Calculated properties

Calculations on the cubic Bi4Si3O12(100)/hexagonal CdSe(11-20) heterojunction with r²SCAN+rVV10 with HSE06 band edges yield a valence band offset ΔEv (positive if lower in CdSe) of -1.93 eV. With r²SCAN+rVV10 with HSE06 band edges, we obtain for the orthorhombic Ba3P4(110)/orthorhombic PbZrO3(001) heterojunction a valence band offset ΔEv (positive if lower in PbZrO3) of 2.05 eV and a conduction band offset ΔEc (positive if lower in PbZrO3) of -0.42 eV. With r²SCAN+rVV10 with HSE06 band edges, we obtain for I-43d Sc4C3(110) on P4mm BaTiO3(110) a valence band offset ΔEv (positive if lower in BaTiO3) of 3.62 eV and a conduction band offset ΔEc (positive if lower in BaTiO3) of 1.31 eV. Calculations on the cubic SrF2(111)/tetragonal Sr3SiO5(101) heterojunction with r²SCAN+rVV10 with HSE06 band edges yield a valence band offset ΔEv (positive if lower in Sr3SiO5) of -4.60 eV and a conduction band offset ΔEc (positive if lower in Sr3SiO5) of -1.14 eV. With HSE06 hybrid DFT, we obtain for the tetragonal AgAlSe2(110)/tetragonal AlInP2(100) [zincblende (110)] heterojunction, fit 2 (remark: this method missed its lab check) a valence band offset ΔEv (positive if lower in AlInP2) of -0.34 eV and a conduction band offset ΔEc (positive if lower in AlInP2) of -0.21 eV. With r²SCAN+rVV10 with HSE06 band edges, we obtain for the orthorhombic Rh2O3(100)/hexagonal ZnO(11-20) heterojunction a valence band offset ΔEv (positive if lower in ZnO) of 1.14 eV and a conduction band offset ΔEc (positive if lower in ZnO) of 1.18 eV. Calculations on the cubic Li2O(111)/trigonal ZrS2(0001) heterojunction with r²SCAN+rVV10 with HSE06 band edges yield a valence band offset ΔEv (positive if lower in ZrS2) of 0.55 eV and a conduction band offset ΔEc (positive if lower in ZrS2) of 5.55 eV. With r²SCAN+rVV10 with HSE06 band edges, we obtain for the trigonal Nd2O3(0001)/hexagonal MoSe2(0001) heterojunction (remark: 4f levels left out) a valence band offset ΔEv (positive if lower in MoSe2) of -1.39 eV and a conduction band offset ΔEc (positive if lower in MoSe2) of 2.48 eV. Calculations on the hexagonal Na3Sb(10-10)/monoclinic Y2SiO5(11-1) heterojunction with r²SCAN+rVV10 with HSE06 band edges yield a valence band offset ΔEv (positive if lower in Y2SiO5) of 4.10 eV and a conduction band offset ΔEc (positive if lower in Y2SiO5) of -1.57 eV. With r²SCAN+rVV10 with HSE06 band edges, we obtain for I-42d CuBSe2(103) on Pnnm FeP2(010) a valence band offset ΔEv (positive if lower in FeP2) of 0.45 eV and a conduction band offset ΔEc (positive if lower in FeP2) of 1.18 eV. With r²SCAN+rVV10, we obtain for P-4m2 InGaP2(112) [zincblende (110)] on P-4m2 AlInAs2(100) [zincblende (110)], fit 4 (remark: not checked against measurements) a valence band offset ΔEv (positive if lower in AlInAs2) of -0.23 eV and a conduction band offset ΔEc (positive if lower in AlInAs2) of 0.02 eV. With r²SCAN+rVV10 with HSE06 band edges, we obtain for the tetragonal CdSnP2(110)/tetragonal InGaP2(100) [zincblende (110)] heterojunction (remark: not checked against measurements) a valence band offset ΔEv (positive if lower in InGaP2) of 0.03 eV and a conduction band offset ΔEc (positive if lower in InGaP2) of -0.55 eV. With r²SCAN+rVV10 with HSE06 band edges, we obtain for the tetragonal CsN3(100)/orthorhombic Cu2CdSiS4(010) heterojunction a valence band offset ΔEv (positive if lower in Cu2CdSiS4) of -1.62 eV and a conduction band offset ΔEc (positive if lower in Cu2CdSiS4) of 1.42 eV. Calculations on the trigonal Pr2O3(0001)/orthorhombic BaCu4S3(010) heterojunction with r²SCAN+rVV10 with HSE06 band edges (remark: 4f levels left out) yield a valence band offset ΔEv (positive if lower in BaCu4S3) of -2.88 eV and a conduction band offset ΔEc (positive if lower in BaCu4S3) of 1.45 eV. With r²SCAN+rVV10 with HSE06 band edges, we obtain for the tetragonal Cu2CdSnTe4(001)/cubic LaP(100) heterojunction a valence band offset ΔEv (positive if lower in LaP) of -0.16 eV and a conduction band offset ΔEc (positive if lower in LaP) of 0.28 eV. With r²SCAN+rVV10 with HSE06 band edges, we obtain for the cubic AlP(100)/orthorhombic SrBi2Ta2O9(100) heterojunction a valence band offset ΔEv (positive if lower in SrBi2Ta2O9) of 2.08 eV and a conduction band offset ΔEc (positive if lower in SrBi2Ta2O9) of 0.61 eV.